Calculated properties

Compound; Space group; System; Theory; Remark; Result
sapphire (Al₂O₃); -; vacancy–yttrium defect pair (Vac_O–Y_Al), total magnetic moment 0 μB for q = +2 and 1 μB for q = +1, metastable configuration at q = +1; HISS; such barriers missed their lab check, and real ones can be far lower; "classical thermal barrier for electron capture from the 1D configuration-coordinate model, starting charge state +2 2.46 eV; Marcus-theory energy barrier to electron capture, initial charge +2 1.96 eV; height of the crossing point above the initial-state minimum in the configuration coordinate diagram, hole capture at q = +1 1.43 eV; Marcus activation energy for hole capture by the defect in charge state +1 1.30 eV"
(101)-oriented alpha-cristobalite SiO₂ with 4.9 Q3 Si-OH surface sites per nm²; -; band of the free O-H stretch of hydrogen-bonded OH2 bonded to Y (one mode per cell) at the reacting site before the step Y-O-H* + HfCl4 → Y-O-HfCl3* + HCl (earlier: YCp3 binds at O-H and loses Cp as CpH, then H2O replaces the grafted group's Cp with OH, releasing CpH (twice)), 1.6 nm² per periodic cell; DFT-PBEsol; one OH had gained or lost an atom beforehand, which the equation doesn't show; avg. bond length (stretching bonds) 0.973 Å
(Si, Ce):HfO₂, antipolar orthorhombic Pbca, Si/(all cations) = 3.12%, Ce/(all cations) = 3.12%; -; unstressed, disorder represented by a single Hf₃₀SiCeO₆₄ quasirandom cell; DFT (LDA); not checked against measurements; "smallest of the three pseudocubic lattice parameters 4.954 Å; intermediate pseudocubic lattice parameter 5.012 Å; longest pseudocubic axis 5.170 Å"
CH₃OH on the (110) surface of molybdenum precovered with 4.5 N(CH₃)₂ species per nm²; -; slab cell with a surface area of 1.12 nm²; optB88-vdW//rev-vdW-DF2; "the same calculation in rev-vdW-DF2 missed its lab check on clean surfaces; it binds differently on the clean surface"; adsorption energy relative to that on the clean surface (positive = destabilized) 0.49 eV
otherwise clean GaSb(110); -; "reaction AsH2* + H* → AsH* + H2(g) (elimination from an adsorbed fragment; the group's H leaves with the other site's H) at two bonded surface atoms (Ga-AsH2 and Sb-H), 1.58 nm² cell"; r2SCAN+rVV10; the path's product lies well above the lowest; zero-point vibrational contribution to the energy of reaction to the separated products -0.10 eV
protonolysis reaction W(CH₃O)₂Br₃(g) + CH₃OH(g) → W(CH₃O)₃Br₂(g) + HBr(g); -; -; transition-state theory with Eckart tunneling on ωB97M-V//ωB97X-D3(BJ); "this method missed its lab check on rates; overstated, as the saddle lies below the reactants; strong spin-orbit coupling is left out"; "log10 k at 100 °C (high-pressure limit, k in cm³ molecule⁻¹ s⁻¹) -14.0; log10 k at 200 °C (high-pressure limit, k in cm³ molecule⁻¹ s⁻¹) -14.2; log10 k at 300 °C (high-pressure limit, k in cm³ molecule⁻¹ s⁻¹) -14.2; log10 k at 400 °C (high-pressure limit, k in cm³ molecule⁻¹ s⁻¹) -14.2"
amorphous multicomponent oxide with In, Ga and Zn cations in a mole ratio of 4:1:1; -; "O atom (bonded to 5 In; 3.20 Å from the defect) at an O vacancy (charge +2; the missing O was bonded to 3 In and 2 Zn; nearest metals In at 2.3 Å, Zn at 2.5 Å, In at 2.5 Å, Zn at 2.5 Å and In at 2.6 Å)"; DFT-r2SCAN; "such values missed their lab check; a learned potential made the glass; includes a lasting rearrangement of the glass"; "¹⁷O quadrupole coupling constant (C_Q) 2.62 MHz; quadrupolar asymmetry 0.32"
scission of the Si-N bond of Si(OH)₃-NHSiH₃ (a Si3N4 model cluster) by OH⁻ in aqueous solution; -; explicit solvation by 4 further H2O, 1 mol dm⁻³ etchant, by an associative mechanism; ωB97M-V/SMD//B3LYP-D4; this method missed its lab check; "Gibbs free energy of the reactant complex relative to the separated reactants at 25 °C -18.6 kJ mol⁻¹; Gibbs free energy of the first transition state (Si-O bond formation and H transfer) relative to the separated reactants at 25 °C 39.2 kJ mol⁻¹; free-energy difference at 25 °C (first intermediate, an adduct, minus separated reactants) 9.9 kJ mol⁻¹; ΔG(separated reactants → TS2) at 25 °C (H transfer) 43.0 kJ mol⁻¹; Gibbs free energy of the second intermediate (adduct) relative to the separated reactants at 25 °C 26.5 kJ mol⁻¹; Gibbs free energy of the product complex relative to the separated reactants at 25 °C -46.1 kJ mol⁻¹"
hydroxylated (0001) slab of hexagonal La₂O₃ bearing 10.0 OH per square nanometer of surface; -; "reaction O-Ta(NtBu)(NEt2)2* + H2O → O-Ta(NtBu)(NEt2)(OH)* + HNEt2 (co-reactant's ligand exchange; following O-H* + Ta(NtBu)(NEt2)3 → O-Ta(NtBu)(NEt2)2* + HNEt2; the grafted Ta is bonded to one O and one OH of the surface), in-plane supercell area 1.20 nm²"; rev-vdW-DF2//r2SCAN+rVV10; "r2SCAN+rVV10 missed its lab check on barriers; the barrier may be largely the molecule's release from another site"; "activation energy from the adsorbed state 0.28 eV; E_TS relative to separated reactants -0.48 eV; reverse reaction barrier relative to the adsorbed product state 0.31 eV; overall kinetic barrier for reaction and desorption (largest cumulative climb between any state and a later one) 0.40 eV"
reactant complex of the gas-phase abstraction Cu(Me-amd) + Cl → Cu(CH3NC(CH2)NCH3) + HCl; -; "doublet; Me-amd: N,N'-dimethylacetamidinate"; PBE0-D3(BJ)//ωB97X-D3(BJ); not checked against measurements; enthalpy at 298 K with respect to the infinitely separated reactants -339.3 kJ mol⁻¹
OH/H-terminated Si(100)-(2×1) (one of each per dimer, all OH on the same side of the dimer row); -; "reaction O-H* + O-Ti(NMe2)3* → (O)2Ti(NMe2)2* + HNMe2 (later ligand exchange; following O-H* + Ti(NMe2)4 → O-Ti(NMe2)3* + HNMe2; the grafted Ti is bonded to one O of the surface), A_cell = 1.18 nm²"; HSE06-D3(BJ)//r2SCAN+rVV10 with a CCSD(T) cluster correction; "r2SCAN+rVV10 missed its lab check on barriers; may be largely strain; the saddle covers only part of the step"; "E_a 0.29 eV; reverse barrier height measured from the adsorbed product state 0.84 eV; overall kinetic barrier (largest E_later − E_earlier over all pairs of states, counting desorption) 0.53 eV"
SiH2(NEt2)2 adsorbed on bare Cu2O(111); -; coverage 0.81 per nm², reacted: split into SiC8H21N2 (on Cu and O) and H (on Cu), 1 Si-H bond opened; rev-vdW-DF2//r2SCAN+rVV10; "not checked against measurements; other products may be lower"; reactive chemisorption energy, gas-phase reference (negative = exothermic) -2.66 eV
O vacancy near the o-Hf₀.₅Zr₀.₅O₂(100)/a-Al₂O₃ interface; -; 0.7 Å from interface 1 in a-Al₂O₃, coordinated by 2 Al and 1 Hf; DFT-HSE06; "one site in one model; the glass itself may hold the carrier; this method missed its lab check"; "vertical transition level ε_v(0 → +1) above the orthorhombic Hf₀.₅Zr₀.₅O₂ valence band maximum 3.44 eV; reorganization energy in the final charge state, q = 0 → +1 1.32 eV; mass-weighted displacement ΔQ between charge states +1 and 0 3.3 amu^½ Å"
rutile MgF₂; -; interstitial iron atom; DFT-HSE06; "a lower state may be missing; less sure for a partly filled d or f shell; the host's gap may be too narrow; this method missed its lab check"; "(+3/+2) thermodynamic transition level above the valence band edge 2.51 eV; (+3/+2) thermodynamic transition level below the conduction band edge 6.96 eV; (+2/+1) thermodynamic transition level above the valence band edge 6.08 eV; (+2/+1) thermodynamic transition level below the conduction band edge 3.39 eV"
ScHCl₂ + SiH₄ → ScH₂Cl + SiH₃Cl (gas-phase ligand exchange); -; -; ωB97X-D3(BJ); -; "d(Sc–H) of the new bond in the first product 1.81 Å; Sc-H Mayer BO (bond formed, product 1) 0.96; first product's Hirshfeld charge on scandium 0.72 e; Si-Cl distance (new bond, second product) 2.05 Å; Si-Cl Mayer BO (bond formed, product 2) 1.13; net charge on Si in the second product from Hirshfeld population analysis 0.34 e"
amorphous Ga-Zn oxide (Ga:Zn = 1:5); -; "O atom (neighbours Ga at 1.95 Å (which has 3 O), Zn at 1.96 Å (4 O), Ga at 1.96 Å (5 O), Zn at 2.07 Å (4 O); 3.03 Å from the defect) at an O vacancy with one H 2.8 Å away (charge -1; as H on metal; the missing O was bonded to 1 Ga and 2 Zn; the metals nearest to the vacant site are Zn at 1.5 Å, Ga at 1.6 Å, Zn at 1.9 Å, Zn at 3.2 Å and Zn at 3.5 Å)"; LAK on r2SCAN geometries; "such values missed their lab check; a learned potential made the glass; metals trap two of the electrons, and in HSE06 such forms are almost never as stable as charge +1"; "¹⁷O quadrupole coupling constant (C_Q) -3.28 MHz; quadrupolar asymmetry 0.84"
β-Si3N4(10-10) with 4.5 NH2 and 4.5 NH per nm²; -; "etch step (*N)SiF3 + HF(g) + NH3(g) → *NH + NH3(g) + SiF4(g) (HF breaking the last Si-N back bond, with NH3 as the proton's relay; once the site has reacted with 2 HF; the site also has a dative bond to *NH2), 1.32 nm² cell"; HSE06-D3(BJ)//r2SCAN+rVV10 with a ωB97M-V cluster correction; r2SCAN+rVV10 missed its lab check on barriers; "E_a from an intermediate 1.05 eV; TS energy relative to isolated reactants -0.37 eV; backward barrier from a reaction intermediate 1.54 eV; overall barrier height (greatest energy of any state above any preceding one, desorption steps included) 1.59 eV"
O vacancy with added H and OH near the interface of SiO2 on Si(001) (model 3); -; z = 0.3 Å into Si, with z = 0 at interface 1; HISS; "one site in one model; a lower structure may be missing; not checked against measurements"; "binding energy (positive if bound) relative to a free H atom and a free OH radical (charge 0 before and after) 6.61 eV; binding energy (positive if bound) relative to a free H atom and a free OH radical (Fermi level at the VBM of Si) 6.61 eV; binding energy (positive if bound) relative to a free H atom and a free OH radical (Fermi level at mid-gap of Si) 6.61 eV; binding energy (positive if bound) relative to a free H atom and a free OH radical (Fermi level at the CBM of Si) 6.61 eV"
W₂C; P-31m; tin substitutional on tungsten, chemical-potential range limited by precipitation of the pure elements or by vacancies forming spontaneously, without other compounds as competing phases; optB86b-vdW on r2SCAN geometries; not checked against measurements; "solution energy of Sn under W-rich conditions, relative to bulk Sn 3.39 eV; solution energy of Sn under C-rich conditions, relative to bulk Sn 3.31 eV"
O diffusion along the coincidence interface of Cu(111) with β-Si3N4(0001); -; matched at 9:1 surface cells, rotated by 0°, Si3N4 strained by -0.3% and -0.3%; DFT-r2SCAN; "this method missed its lab check; an idealized interface"; segregation energy, E_seg, with respect to the most stable bulk site in Cu (negative for attraction) -2.95 eV
substitutional Sc at the Cu site 3.5 Å below the Al-terminated θ-CuAl₂(001) surface; -; scandium relaxes away from the ideal site; RPBE on rescaled rev-vdW-DF2 geometries; "the same calculation in rev-vdW-DF2 missed its lab check on pure metals; in this small cell a structure with slid planes lies lower"; Sc-for-Cu substitution energy vs. solid scandium and copper 1.25 eV
interstitial Co atom in phosphosilicate glass with P/Si ratio 1/8; -; q = -1, E_F = E_g/2 above the VBM, average of the lowest-energy sites of all cells; DFT-r2SCAN; "not checked against measurements; the glass is a bond-switching model"; "heat of solution relative to bulk Co 3.68 eV; incorporation energy relative to an isolated Co atom -0.95 eV"
cyclo[CH₂CH₂CH₂CHCH₂CH₂CHCH] adsorbed on Al/Cu-terminated η2-CuAl(001) (axes b < c < a); -; -; r2SCAN+rVV10//rev-vdW-DF2; the same calculation in rev-vdW-DF2 missed its lab check; reaction energy of formation from gaseous CH₄ and gaseous H₂ 7.12 eV
ring-opening reaction of cyclo[C(CH₂CH₃)(O)CHCCCH]* to adsorbed CH₃CH₂C(O)CHCCCH over Ir(100); -; -; r2SCAN+rVV10//rev-vdW-DF2; the same calculation in rev-vdW-DF2 missed its lab check; activation barrier relative to the adsorbed reactant 1.06 eV
the reaction Rh(acac)(CO)2* → Rh(CO)2* + acac* on Rh(211) precovered with 7.9 NH per nm²; -; 1.78 nm² cell, acac: acetylacetonate; optB88-vdW//rev-vdW-DF2; "the same calculation in rev-vdW-DF2 missed its lab check on clean surfaces' barriers; DFT didn't follow the whole path"; "activation barrier relative to the adsorbed reactant 1.34 eV; TS energy vs. gas-phase reactant -0.72 eV"
reaction intermediate for cleavage of the W–O bond in WO₂(OH)-OWO₂OH (WO₃ cluster model) by H₃PO₄ in aqueous solution; -; "3 further explicit waters, etchant at 1 mol/L, a path on which the metal first binds the new group; at this point: with the bond whole and a new group other than water on the metal"; ωB97M-V/SMD//B3LYP-D4; -; "Wiberg bond index of the W–O bond to the leaving group 0.92; IAO partial charge of the central W 2.05 e; partial charge on the leaving oxygen from intrinsic atomic orbital analysis -0.78 e"
amorphous InGaZnO4 (cooled at 270 K/ps); -; "O atom (bonded to 1 In, 1 Ga and 1 Zn; 3.87 Å from the defect) at interstitial H (charge -1; as a hydroxyl; nearest metals Zn at 2.3 Å, Zn at 2.4 Å, In at 3.0 Å, Ga at 3.0 Å and In at 3.0 Å)"; DFT-r2SCAN; "not checked against measurements; a learned potential made the glass; metals trap two of the electrons, and in HSE06 such forms are almost never as stable as charge +1; without the cell's charged background, about 0.2 eV higher per unit of positive charge; with the core hole its sign may differ"; "O 1s binding energy shift in the initial-state approximation, relative to the O mean in the pristine film -0.01 eV; defect-induced initial-state shift in the O 1s binding energy of the same atom 0.05 eV"
Al(111) (clean surface); -; ordered monolayer of the carboxylic acid C13H23F3O2 (R-COOH → RCOO* + ½ H2, R = 12,12,12-trifluorododecyl), surface density 4.15 molecules per nm², 2 in each cell; rev-vdW-DF2; not checked against measurements; surface work function prior to functionalisation 4.23 eV
amorphous oxide of Ga and Zn in the atomic ratio 1:2; -; "Zn atom (neighbours O at 1.98 and 2.10 Å; H at 1.56 Å; nearest metal Zn at 2.71 Å; 1.56 Å from the defect) at an O vacancy with one H 2.6 Å away (charge -1; as H on metal; the missing O was bonded to 4 Zn; the metals nearest to the vacant site are Zn at 1.5 Å, Zn at 1.6 Å, Zn at 1.8 Å, Zn at 2.1 Å and Zn at 3.5 Å)"; r2SCAN ΔSCF; "not checked against measurements; a learned potential made the glass; metals trap two of the electrons, and in HSE06 such forms are almost never as stable as charge +1; without the cell's charged background, about 0.2 eV higher per unit of positive charge"; E_B(Zn 2p) − ⟨E_B(Zn 2p, defect-free film)⟩ 0.07 eV
amorphous In-Ga-Zn oxide (In:Ga:Zn = 2:3:1); -; "O atom (bonded to 2 In, 1 Ga and 1 Zn; 3.85 Å from the defect) at interstitial H (charge -1; as H on metal; nearest metals Zn at 1.7 Å, Ga at 2.0 Å, In at 2.2 Å, In at 2.3 Å and Zn at 2.9 Å)"; DFT-r2SCAN; "such values missed their lab check; a learned potential made the glass; usually not the lowest form at this charge; the sign means little, as η is near 1"; "¹⁷O quadrupole coupling constant (C_Q) 1.92 MHz; quadrupolar asymmetry 0.95"
amorphous oxide of In and Ga in the atomic ratio 1:1; -; "Ga atom (bonded to 4 O; 3.70 Å from the defect) at interstitial H (charge -1; as a hydroxyl; nearest metals Ga at 2.4 Å, In at 2.5 Å, In at 2.6 Å, Ga at 3.1 Å and In at 3.2 Å)"; HSE06 on r2SCAN geometries; "such values missed their lab check; a learned potential made the glass; metals trap two of the electrons, and in HSE06 such forms are almost never as stable as charge +1; includes a lasting rearrangement of the glass"; ⁷¹Ga NMR quadrupolar coupling parameter C_Q 17.1 MHz
amorphous multicomponent oxide with In, Ga and Zn cations in a mole ratio of 5:1:6; -; O atom (bonded to 2 In and 2 Zn at 1.95 to 2.31 Å), undefected host, quenched structure no. 6; HSE06 on r2SCAN geometries; "such values missed their lab check; a learned potential made the glass"; ¹⁷O quadrupole coupling constant (C_Q) -3.10 MHz